Calculated properties

transition-state theory on r2SCAN+rVV10 gives the reaction O-H* + Ru(EtCp)2 → O-Ru(EtCp)* + EtCpH (Ru(EtCp)2 = bis(ethylcyclopentadienyl)ruthenium) at a full inhibitor layer of butyl(dimethylamino)dimethylsilane (bound by SiMe2(nBu)(NMe2) + H* → SiC6H15* + C2H7N; 2.1 per nm²) on amorphous SiO2 film surface with an areal OH density of 4.1/nm² (1.45 nm² cell, gas at 10 Pa) (remark: not checked against measurements; an unconfirmed saddle; one patch of a glass that a learned potential made; the separated products may be too high; the slab has a lower form; with estimated vibrations) a base-10 logarithm of the per-site net rate in s⁻¹ at 150 °C, assuming no competing reactions of -26.4, a base-10 logarithm of the per-site net rate in s⁻¹ at 250 °C, assuming no competing reactions of -21.9 and a base-10 logarithm of the per-site net rate in s⁻¹ at 350 °C, assuming no competing reactions of -18.9.
transition-state theory on optB88-vdW//r2SCAN+rVV10 predicts that the reaction Ru(EtCp)(dmpd) → C14H19Ru* + H* (by C-H scission; Ru(EtCp)(dmpd) = (2,4-dimethylpentadienyl)(ethylcyclopentadienyl)ruthenium) at a full inhibitor layer of pyridine (bound by pyridine → pyridine*; 2.5 per nm²) on clean Ru(0001) (1.57 nm² cell, gas at 10 Pa) (remark: not checked against measurements; assumes that the H is carried off; with estimated vibrations) has a base-10 logarithm of the per-site net rate in s⁻¹ at 150 °C, assuming no competing reactions of -14.3, a base-10 logarithm of the per-site net rate in s⁻¹ at 250 °C, assuming no competing reactions of -11.8 and a base-10 logarithm of the per-site net rate in s⁻¹ at 350 °C, assuming no competing reactions of -10.0.
transition-state theory on optB88-vdW//r2SCAN+rVV10 gives the reaction Ru(EtCp)(dmpd) → Ru(EtCp)* + dmpd* (Ru(EtCp)(dmpd) = (2,4-dimethylpentadienyl)(ethylcyclopentadienyl)ruthenium) at a full inhibitor layer of ethanol (bound by EtOH → C2H5O* + ½ H2; 6.7 per nm²), less one molecule per cell, on TiN (100), bare (1.78 nm² cell, gas at 10 Pa) (remark: not checked against measurements; from a constrained structure, not a true saddle; the final products' energy is unknown; with estimated vibrations) a base-10 logarithm of the per-site net rate in s⁻¹ at 150 °C, assuming no competing reactions of -68.9, a base-10 logarithm of the per-site net rate in s⁻¹ at 250 °C, assuming no competing reactions of -56.1 and a base-10 logarithm of the per-site net rate in s⁻¹ at 350 °C, assuming no competing reactions of -47.3.
transition-state theory on r2SCAN+rVV10 predicts that the reaction [C4H9O3P]H* + MoO2Cl2 → [C4H9O3P]MoO2Cl* + HCl at a full inhibitor layer of butylphosphonic acid (bound by BuPO3H2 + OH* → PC4H10O3* + H2O; 3.3 per nm²) on amorphous HfO2 film surface with an areal OH density of 6.7/nm² (1.19 nm² cell, gas at 10 Pa) (remark: not checked against measurements; an unconfirmed saddle; one patch of a glass that a learned potential made; the separated products may be too high; with estimated vibrations) has a base-10 logarithm of the per-site net rate in s⁻¹ at 250 °C, assuming no competing reactions of -0.8, a base-10 logarithm of the per-site net rate in s⁻¹ at 400 °C, assuming no competing reactions of -0.8 and a base-10 logarithm of the per-site net rate in s⁻¹ at 550 °C, assuming no competing reactions of -0.7.
transition-state theory on HSE06-D3(BJ)//r2SCAN+rVV10 predicts that the reaction N-H* + HfCl4 → N-HfCl3* + HCl at a full inhibitor layer of 2,2,6,6-tetramethyl-3,5-heptanedione (enol) (bound by Hthd + NH2* → C11H19O2* + NH3; 1.7 per nm²) on amorphous Si3N4 with 4.3 NH2 and 4.3 NH per nm² (1.16 nm² cell, gas at 10 Pa) (remark: not checked against measurements; a higher saddle may lie on the way; its edge-sharing tetrahedra may be unusually reactive; one patch of a glass that a learned potential made; the slab has a lower form; with estimated vibrations) has a base-10 logarithm of the per-site net rate in s⁻¹ at 150 °C, assuming no competing reactions of -26.4, a base-10 logarithm of the per-site net rate in s⁻¹ at 250 °C, assuming no competing reactions of -21.7 and a base-10 logarithm of the per-site net rate in s⁻¹ at 350 °C, assuming no competing reactions of -18.5.
transition-state theory on rev-vdW-DF2//r2SCAN+rVV10 predicts that the reaction Hf(NMe2)4 → Hf(NMe2)3* + NMe2* (Hf(NMe2)4 = tetrakis(dimethylamido)hafnium) at a full inhibitor layer of aniline (bound by aniline → aniline*; 1.8 per nm²) on clean Pt(111) (1.67 nm² cell, gas at 10 Pa) (remark: not checked against measurements; an unconfirmed saddle; other bonds change too; the inhibitors move aside, over an unknown barrier; the product can fall back, so it assumes a further step that takes 1 s; with estimated vibrations) has a base-10 logarithm of the per-site net rate in s⁻¹ at 150 °C, assuming no competing reactions of -14.9, a base-10 logarithm of the per-site net rate in s⁻¹ at 250 °C, assuming no competing reactions of -14.2 and a base-10 logarithm of the per-site net rate in s⁻¹ at 350 °C, assuming no competing reactions of -14.8.
transition-state theory on rev-vdW-DF2//r2SCAN+rVV10 gives the reaction Mo(CO)6 → Mo(CO)5* + CO* at a full inhibitor layer of 2,2,6,6-tetramethyl-3,5-heptanedione (enol) (bound by Hthd → C11H19O2* + ½ H2; 1.3 per nm²) on clean Mo(110) (1.54 nm² cell, gas at 10 Pa) (remark: not checked against measurements; from a constrained structure, not a true saddle; the rate leaves out the wait in a deeper state, so may be far too fast; the top may be a constrained point on the way into the layer; with estimated vibrations) a base-10 logarithm of the per-site net rate in s⁻¹ at 150 °C, assuming no competing reactions of 0.5, a base-10 logarithm of the per-site net rate in s⁻¹ at 250 °C, assuming no competing reactions of 0.0 and a base-10 logarithm of the per-site net rate in s⁻¹ at 350 °C, assuming no competing reactions of -0.2.
transition-state theory on HSE06-D3(BJ)//r2SCAN+rVV10 predicts that the reaction O-H* + MoCp2H2 → O-MoH2(C5H5)* + CpH (MoCp2H2 = bis(cyclopentadienyl)dihydridomolybdenum) at a full inhibitor layer of (dimethylamino)trimethylsilane (bound by SiMe3(NMe2) + H* → SiC3H9* + C2H7N; 2.7 per nm²), less one molecule per cell, on amorphous Al2O3 film surface with an areal OH density of 7.2/nm² (1.11 nm² cell, gas at 10 Pa) (remark: not checked against measurements; one patch of a glass that a learned potential made; the slab has a lower form; with estimated vibrations) has a base-10 logarithm of the per-site net rate in s⁻¹ at 150 °C, assuming no competing reactions of -17.5, a base-10 logarithm of the per-site net rate in s⁻¹ at 250 °C, assuming no competing reactions of -14.3 and a base-10 logarithm of the per-site net rate in s⁻¹ at 350 °C, assuming no competing reactions of -12.1.
transition-state theory on r2SCAN+rVV10 predicts that the reaction [CH3O3S]* + Ru(tmm)(CO)3 → [CH3O3S]Ru(tmm)(CO)2* + CO (Ru(tmm)(CO)3 = tricarbonyl(trimethylenemethane)ruthenium) at a full inhibitor layer of methanesulfonic acid (bound by MeSO3H → CH3SO3* + ½ H2; 5.4 per nm²), less one molecule per cell, on clean Cu(111) (1.48 nm² cell, gas at 10 Pa) (remark: not checked against measurements; the reference layer relaxed to a lower form; with estimated vibrations) has a base-10 logarithm of the per-site net rate in s⁻¹ at 150 °C, assuming no competing reactions of -14.8, a base-10 logarithm of the per-site net rate in s⁻¹ at 250 °C, assuming no competing reactions of -12.1 and a base-10 logarithm of the per-site net rate in s⁻¹ at 350 °C, assuming no competing reactions of -10.2.
transition-state theory on rev-vdW-DF2//r2SCAN+rVV10 predicts that the reaction Ru(tmm)(CO)3 → Ru(tmm)(CO)3* (between the inhibitors; Ru(tmm)(CO)3 = tricarbonyl(trimethylenemethane)ruthenium) at a full inhibitor layer of ethanol (bound by EtOH → C2H5O* + ½ H2; 6.7 per nm²), less one molecule per cell, on clean W(110) (1.48 nm² cell, gas at 10 Pa) (remark: not checked against measurements; a structure isn't fully relaxed; from a constrained structure, not a true saddle; the inhibitors move aside, over an unknown barrier; the reference layer relaxed to a lower form; the top may be a constrained point on the way into the layer; with estimated vibrations) has a base-10 logarithm of the per-site net rate in s⁻¹ at 150 °C, assuming no competing reactions of -17.0, a base-10 logarithm of the per-site net rate in s⁻¹ at 250 °C, assuming no competing reactions of -14.3 and a base-10 logarithm of the per-site net rate in s⁻¹ at 350 °C, assuming no competing reactions of -12.4.